compound	space group	case	theory	remark	result
AlNi	Pm-3m	Mn diffusion via vacancies, substitutional on the Ni site, paired with V_Ni	RPBE on r2SCAN geometries	-	m_Mn at the TS 2.50 Bohr magnetons
TiSi	Pnma	H trapped at a vacancy of Si	PBEsol on rescaled r2SCAN geometries	not checked against measurements	common logarithm of the vacancy content per matrix atom that puts half of the H in H–vacancy complexes at 100 °C -14.2; common logarithm of the vacancy content per matrix atom that puts half of the H in H–vacancy complexes at 400 °C -8.0; common logarithm of the vacancy content per matrix atom that puts half of the H in H–vacancy complexes at 800 °C -5.2
amorphous In-Zn-O with In:Zn = 5:1	-	In atom (neighbours O at 2.06, 2.07, 2.13 and 2.16 Å; H at 1.83 Å; nearest metal Zn at 3.04 Å; 1.83 Å from the defect) at an O vacancy holding two H (charge 0; as two H on metals; the missing O was bonded to 3 In; nearest metals In at 2.0 Å, In at 2.1 Å, In at 2.3 Å, In at 2.8 Å and In at 3.3 Å)	DFT-r2SCAN	not checked against measurements; a learned potential made the glass; with the core hole its sign may differ	In 1s binding energy shift without final-state effects, relative to the In average in the defect-free film 0.15 eV; In 1s binding energy shift in the initial-state approximation, relative to the same atom without the defect 0.29 eV
Be12Nb	I4/mmm	r2SCAN lattice parameters and atomic positions	DFT-HSE06	-	resistivity–mean free path product for transport along a, constant-λ approximation 21.1 ×10⁻¹⁶ Ω m²; product of bulk resistivity and electron mean free path for current along c, with constant mean free path 11.3 ×10⁻¹⁶ Ω m²; ρ0λ from the directionally averaged conductivity in the constant-mean-free-path approximation 16.4 ×10⁻¹⁶ Ω m²
bcc-Mo(110)/ScAl(110) (CsCl structure) heterointerface	-	from bottom to top, interface supercell of 9:4 surface cells, strain no more than 0.4%, close-packed rows 19° off those of the crystal before	DFT-r2SCAN	an idealized interface	interlayer separation at the Mo/ScAl interface, Mo underneath 2.34 Å; shortest interfacial Mo–Al bond length, lower Mo to upper ScAl 2.60 Å; shortest interfacial Mo–Sc bond length, lower Mo to upper ScAl 2.69 Å
wurtzite GaN	P63mc	interstitial H next to interstitial N, in its lowest form at each charge	DFT-HSE06	not checked against measurements	algebraically smallest eigenvalue of Pij, the elastic dipole tensor, in the 0 charge state (positive if the crystal expands) 12.1 eV; median of the three elastic dipole tensor eigenvalues for the defect with charge 0 (positive when the crystal tends to expand) 13.5 eV; elastic dipole tensor, max. principal value (q = 0, > 0 for expansion) 25.0 eV
V_O in TaN(001)/a-HfO2/TaN(001) with 4.8 additional O/nm²	-	in a-HfO2, 8.1 Å from the outermost atomic plane of the electrode at interface 2, coordinated by 3 Hf, 8.0×10¹³ cm⁻²	DFT-r2SCAN	one site in one model; only metastable here; includes a wider rearrangement of the stack; not checked against measurements	E_f(EF,electrode) relative to molecular O2 5.87 eV; oxygen scavenging energy of this site, with the O filling an existing N vacancy of the electrode (negative = favorable) 3.96 eV; O transfer energy from this site to the nearer interface (negative = favourable) 3.01 eV
dual cation-doped m-Hf0.5Zr0.5O2 (P21/c) with Y on 12.5% and Ce on 6.25% of cation sites and charge-compensating vacancies on 3.12% of O sites	-	fully relaxed, single Hf13Zr13Y4Ce2O62 SQS	DFT-HSE06	not checked against measurements; the monoclinic phase is strongly distorted	shortest edge length of the pseudo-cubic unit cell 5.207 Å; intermediate axis length of the pseudocubic unit cell 5.221 Å; longest pseudocubic lattice constant 5.376 Å